{"formula": "decomposition TiHF₃* → TiF₃* + H* over Al-terminated γ-TiAl(110)", "xc": "rev-vdW-DF2", "remark": "this method missed its lab check; the saddle is mainly another motion than the bond's breaking", "forward barrier E_a,fwd, referenced to the adsorbed reactant [eV]": 0.49}
{"formula": "ZrO₂ in the tetragonal P42/nmc structure with Ga replacing 6.25% of the cations, charge-balanced by vacancies on 1.56% of the O sites", "case": "clamped to the polar phase's (001) plane at 0% biaxial strain, in its own lowest orientation, one quasi-random Zr30Ga2O63 cell", "xc": "r2SCAN+rVV10", "CN_eff(Ga)": 4.0, "mean bond length at Ga sites [Å]": 1.884, "CN_eff(Zr)": 6.3, "mean bond length at Zr sites [Å]": 2.141, "CN_eff(O)": 3.1, "mean bond length at O sites [Å]": 2.122}
{"formula": "In-Ga-O in the amorphous phase (In:Ga at. ratio 2:1)", "case": "Ga atom (bonded to 4 O at 1.83 to 1.86 Å), defect-free, quenched sample 1", "xc": "HSE06 on r2SCAN geometries", "remark": "such values missed their lab check; a learned potential made the glass", "⁷¹Ga NMR quadrupolar coupling parameter C_Q [MHz]": 26.7}
{"formula": "MgO", "sg": "Fm-3m", "case": "in shear on (111) along [11-2], other stresses relaxed", "xc": "DFT (r2SCAN)", "remark": "on a k-mesh that may miss the band edges; past the first instability in r2SCAN", "computed E_g at 21% strain in shear [eV]": 4.54, "computed E_g at 24.5% strain in shear [eV]": 4.27, "computed E_g at 28% strain in shear [eV]": 4.00, "computed E_g at 31.5% strain in shear [eV]": 3.73, "computed E_g at 35% strain in shear [eV]": 3.49, "computed E_g at 38.5% strain in shear [eV]": 3.25}
{"formula": "a-InGaZnO₄ (cooling rate 270 K/ps)", "case": "O atom (neighbours Ga at 1.82 Å (which has 5 O), Ga at 1.85 Å (4 O), In at 2.30 Å (6 O), In at 2.62 Å (6 O)), defect-free, quenched sample 2, 1 eV broadening, energy scale calibrated to ZnO's measured peak", "xc": "r2SCAN with half a core hole", "remark": "not checked against measurements; a learned potential made the glass", "σ_peak (O K-edge absorption, 1st of 3 peaks) [Mb]": 0.93, "σ_peak (O K-edge, 2nd of 3 peaks) [Mb]": 1.19, "O K-edge absorption cross section at the 3rd of 3 peaks [Mb]": 1.20}
{"formula": "hydroxylated m-HfO₂(-111) with terminal and bridging OH coverages of 2.3 and 2.3 nm⁻²", "case": "surface O atom (bonded to Hf, and to Hf of the adsorbate; level with the adsorbate-free surface's top heavy atom) beside the adsorbed product of the step O-H* + (O)2Hf(C5H5)(NMe2)* → (O)3Hf(C5H5)* + HNMe2 (earlier: HfCp(NMe2)3 binds at O-H and loses NMe2 as HNMe2, then the grafted group loses NMe2 as HNMe2 to another O-H), coverage 0.76 per nm²", "xc": "HSE06 ΔSCF on r2SCAN+rVV10 geometries", "remark": "its lab check passed, but had no case like this; the product may have lower forms", "O 1s core ionization energy (relative to the vacuum level of the surface with no adsorbate, calibrated using one experimental peak) [eV]": 534.75, "O 1s binding energy shift relative to the substrate peak [eV]": -0.44}
{"formula": "BN", "sg": "P63mc", "case": "prismatic stacking fault on (11-20), with a shift of 1/2[1-101]", "xc": "PBEsol on r2SCAN geometries", "remark": "not checked against measurements", "fault energy per unit area [mJ/m²]": 2308}
{"formula": "LaOs2Si2", "sg": "I4/mmm", "case": "r2SCAN structure", "xc": "HSE06 + Boltzmann transport with a constant mean free path", "remark": "not checked against measurements", "three-axis average of the transverse orbital MR at a field-mean free path product of 100 T nm [%]": 0.56, "three-axis average of the transverse orbital MR at a field-mean free path product of 1000 T nm [%]": 19, "longitudinal orbital MR (three-axis average, field × mean free path = 100 T nm) [%]": 0.15, "longitudinal orbital MR (three-axis average, field × mean free path = 1000 T nm) [%]": 3.3}
{"formula": "dissociation of adsorbed SiF into adsorbed F and Si on Ir(111)", "xc": "rev-vdW-DF2", "remark": "this method missed its lab check", "forward barrier E_a,fwd, referenced to the adsorbed reactant [eV]": 2.05}
{"formula": "the reaction cyclo[CCH2CH2CHCHCH2CH2CH]* + O* → cyclo[CCH2CH2CHCHCHCH2CH]* + OH* on Rh(211)", "xc": "r2SCAN+rVV10//rev-vdW-DF2", "remark": "the same calculation in rev-vdW-DF2 missed its lab check; a lower path, on which other bonds change too, may exist; the slab's lower magnetic state isn't used", "activation energy E_a (reference: reactants adsorbed separately) [eV]": 1.58}
{"formula": "amorphous In-Ga-Zn oxide (In:Ga:Zn = 1:1:4)", "case": "O atom (bonded to 1 Ga and 3 Zn; 2.49 Å from the defect) at an O vacancy holding two H (charge +2; as one H on metal and a hydroxyl; the missing O was bonded to 4 Zn; nearest metals Zn at 2.0 Å, Zn at 2.3 Å, Zn at 2.3 Å, Zn at 2.3 Å and Zn at 3.5 Å)", "xc": "LAK on r2SCAN geometries", "remark": "such values missed their lab check; a learned potential made the glass", "¹⁷O quadrupole coupling constant (C_Q) [MHz]": 2.72}
{"formula": "the gas-phase dissociation CuCp(C2Me2)⁺ → CuCp + MeC≡CMe⁺", "case": "C2Me2: 2-butyne", "xc": "ωB97M-V//ωB97X-D3(BJ)", "remark": "not checked against measurements", "D(0 K) [eV]": 3.89}
{"formula": "polar Pca2₁ phase of ZrO₂ with 6.25 cat.% Nd and compensating vacancies on 1.56% of O sites", "case": "(001) film at +2% biaxial strain, one quasi-random Zr30Nd2O63 cell, single domain, axis 1 the long one and 3 along the polarization as counted from fluorite", "xc": "r2SCAN+rVV10", "remark": "not checked against measurements", "piezoelectric strain coefficient d33,f of a clamped thin film, normal to the film plane [pm/V]": -7.02}
{"formula": "the intermediate in the aqueous cleavage of the Si-O bond of Si(CH2SiH3)(OH)2-OSiH3 (a cluster model of a low-k film or a silane's monolayer) by acid hydrolysis with H3O⁺", "case": "3 further explicit waters, etchant at 1 mol/L, associative path; at this point: adduct", "xc": "ωB97M-V/SMD//B3LYP-D4", "Wiberg index of the scissile Si–O bond to the leaving group": 0.36, "intrinsic atomic orbital (IAO) charge on the Si center [e]": 1.78, "IAO charge on the leaving O [e]": -0.84}
{"formula": "free-standing 2H-MoSe₂ monolayer with an adsorbed Cr atom", "xc": "r2SCAN+rVV10 + SOC", "remark": "such values missed their lab check", "(+1/0) CTL above the VBM [eV]": 0.78, "(+1/0) CTL below the CBM [eV]": 0.68, "defect level ε(+1/0) with respect to the vacuum level [eV]": -4.70}
{"formula": "I-loss channel forming GeClI₂⁻ in DEA to gaseous GeClI₃", "xc": "B2GP-PLYP-D3(BJ)//ωB97X-D3(BJ)", "remark": "not checked against measurements", "thermochemical reaction threshold ΔE(0 K) [eV]": -1.33}
{"formula": "an isolated pair of neutral Li and B atoms", "case": "lowest electronic state found, spin-unrestricted", "xc": "scalar-relativistic r2SCAN", "net number of unpaired electrons at 0.25 Å": 2, "net number of unpaired electrons at 0.3 Å": 2, "net number of unpaired electrons at 0.35 Å": 2, "net number of unpaired electrons at 0.4 Å": 2, "net number of unpaired electrons at 0.45 Å": 2, "net number of unpaired electrons at 0.5 Å": 2}
{"formula": "Os₂Al₃", "sg": "I4/mmm", "case": "Al randomly substituted for Os, 6.0 per 100 lattice sites, or 15% of the Os sites", "xc": "DFT (PBEsol)", "typical Os–Os nearest-neighbor distance [Å]": 3.07, "typical shortest Os–Al distance for each Os atom [Å]": 2.52, "typical Al–Al nearest-neighbor distance [Å]": 2.65}
{"formula": "amorphous SiO₂ with 4.1 OH/nm²", "case": "reaction [C2H2N3]* + Ru(tmm)(CO)3 → [C2H2N3]Ru(tmm)(CO)2* + CO (Ru(tmm)(CO)3 = tricarbonyl(trimethylenemethane)ruthenium) at a full inhibitor layer of 1,2,4-triazole (bound by triazole + OH* → C2H2N3* + H2O; 3.4 per nm²), less one molecule per cell,, 1.45 nm² cell", "xc": "r2SCAN+rVV10", "remark": "not checked against measurements; one patch of a glass that a learned potential made; the slab has a lower form", "reaction energy before product desorption, relative to the separated reactants [eV]": 0.35, "overall energy change of reaction from isolated reactants to isolated products [eV]": 0.56}
{"formula": "isolated neutral N–Bi atom pair", "case": "lowest electronic state found, classical scattering by the repulsive part of the potential, by centre-of-mass energy", "xc": "scalar-relativistic CCSD(T)", "remark": "not checked against measurements", "diffusion cross section at 100 eV [Å²]": 3.33, "diffusion cross section at 300 eV [Å²]": 1.97, "diffusion cross section at 1000 eV [Å²]": 0.983, "diffusion cross section at 3000 eV [Å²]": 0.461}
{"formula": "Si (Fd-3m) with Sb on 3.12% of the Si sites (1.5×10²¹ cm⁻³)", "case": "periodic array of neutral dopants, at the undoped r2SCAN lattice, no spin-orbit coupling", "xc": "HSE06 on r2SCAN geometries", "remark": "not checked against measurements", "folding-corrected band slope dE/dk at the Fermi surface relative to the undoped band's": 1.02, "Bloch spectral weight of the unfolded band at the Fermi level E_F [%]": 98, "relative Sb weight in the band's Fermi-surface states [%]": 8.4, "projected weight of the undoped band on the atom to be replaced, at the Fermi surface [%]": 3.1}
{"formula": "the gas-phase dissociative electron attachment e⁻ + C2F3Br → CFBrCF⁻ + F", "case": "parent molecule: bromotrifluoroethylene", "xc": "CCSD(T)//ωB97X-D3(BJ)", "remark": "not checked against measurements", "thermochemical reaction threshold ΔE(0 K) [eV]": 2.76}
{"formula": "Mo_6/O-TiN(111) (full O layer on the next N sites)", "case": "lowest flat-lying form", "xc": "r2SCAN+rVV10", "remark": "an idealized termination", "d_min(Mo-Mo) in the cluster [Å]": 2.16, "shortest adsorbate–O(surface) distance [Å]": 2.04, "net atomic charge summed over the cluster, Bader method [e]": 2.53, "m_s of the cluster (Hirshfeld, net) [μ_B]": 0.6, "cluster–support adhesion energy, E_adh (gas-phase cluster fixed in the adsorbed geometry as reference, positive for binding) [eV]": 8.20}
{"formula": "F-loss channel forming PO⁻ in DEA to gaseous POF", "xc": "B2GP-PLYP-D3(BJ)//ωB97X-D3(BJ)", "remark": "not checked against measurements", "thermochemical reaction threshold ΔE(0 K) [eV]": 4.46}